| formula | system | functional | remark | result |
|---|---|---|---|---|
| gas-phase reaction TiCl3(NEt2) → TiCl2(NEt2) + Cl | - | CCSD(T)//PBE0-D3(BJ) | - | enthalpy of bond dissociation at 298 K 410.5 kJ mol⁻¹ |
| the 180° domain wall on (10-10) in wurtzite Al0.917Mg0.056Ta0.028N | the zigzag inversion boundary IDB*, one random arrangement of 216 sites | r2SCAN on r2SCAN+rVV10 geometries | not checked against measurements | σ_DW 227 mJ/m²; mean DW migration barrier, planar wall, per step 528 mJ/m² |
| OH-terminated amorphous Ta2O5 (4.7 OH nm⁻²) | reaction O-H* + Ru(PhEt)(Et-chd) → O-Ru(PhEt)(Et-chd·H)* (Ru(PhEt)(Et-chd) = (1-ethyl-1,4-cyclohexadiene)(ethylbenzene)ruthenium), surface cell area 1.27 nm² | optB88-vdW//r2SCAN+rVV10 | r2SCAN+rVV10 missed its lab check on barriers; a lower path may exist; a structure isn't fully relaxed; one patch of a glass that a learned potential made; the slab has a lower form | activation barrier from the adsorbed state 0.54 eV; transition-state level, with the zero of energy at the separated reactants -1.11 eV |
| a-SiO2 with OH:Si = 1:6 (Si36O75H6 cell) | reaction Si-OH + H2 → Si-H + H2O of one molecule with one Si-OH bond, for cleavage of one typical Si–O bond of length 1.62 Å, Si center bound to 4 O, departing O bound to 1 H and 1 Si, Si–O–H angle 116° | PBE0-D3(BJ) on r2SCAN+rVV10 geometries | the glass is a bond-switching model | calculated Γ-point band gap of the cell before the molecule is introduced 8.18 eV; calculated supercell band gap at Γ with the unreacted molecule nearby 8.16 eV; calculated band gap E_g at Γ for the transition structure 7.61 eV; calculated zone-center band gap of the reacted supercell 8.35 eV |